Task: estimate the HSE06-D3(BJ)//r²SCAN+rVV10 result for the reaction Zr(OCH3)3* + CH3OH(g) → Zr(OCH3)4* + H* (on O) at a top Zr atom (originally bonded to 6 O) on bare m-ZrO2(-111) surface (surface unit cell of 1.33 nm²) (remark: not checked against measurements; a state may be metastable).
Answer: energy change on ligand uptake -0.85 eV

Q: What does RPBE//r²SCAN+rVV10 give for the reaction ZrI2* + F* + SiI4(g) → ZrI3* + SiFI3(g) at the added Zr atom (originally bonded to 6 F) on β-ZrF4(100) with one added ZrF4 unit (1.54 nm² cell) (remark: not checked against measurements)?
A: The energy change on ligand uptake is 0.07 eV.